| formula | case | theory | remark | net Bader charge of the aluminum atom under attack [e] | q$_{Bader}$(leaving O) [e] |
|---|---|---|---|---|---|
| amorphous LaAlO3 | reaction Al-O + H2O → Al-OH + H-O of one molecule with one Al-O bond, at one 1.73 Å bond picked as typical, with the attacked Al bonded to 4 O, and the leaving O to 2 Al and 2 La at angles of 84°, 118° and 131° to the bond, before the molecule comes | r²SCAN+rVV10 | a learned potential made the glass | 2.46 | -1.62 |